DFT results

| Compound | Case | Theory | Result |
|---|---|---|---|
| H-passivated Ge(111) | reaction SiH2Cl2(g) + H* → SiH2Cl* + HCl(g) (exchange with a surface group; the two bonds swap partners) at a surface Ge atom, 1.25 nm² cell | r2SCAN+rVV10 | TS distance between the Si and Ge atoms that become bonded 2.70 Å; TS distance between the Cl and H atoms that become bonded 1.84 Å; R(Si-Cl) in the transition-state geometry, bond broken 2.72 Å; R(Ge-H) in the transition-state geometry, bond broken 1.82 Å; lower bound on the imaginary frequency of the transition state 537 1/cm |
| otherwise H-saturated Si(001)(2×1) containing rebonded SB steps | reaction SiH2Cl2(g) → SiH2Cl* + Cl* (dissociative adsorption) at two neighbouring rebonded atoms at a step's foot (bare Ge and bare Ge), 4.73 nm² cell | r2SCAN+rVV10 | TS distance between the Si and Ge atoms that become bonded 2.60 Å; TS distance between the Cl and Ge atoms that become bonded 2.46 Å; R(Si-Cl) in the transition-state geometry, bond broken 2.28 Å; lower bound on the imaginary frequency of the transition state 88 1/cm |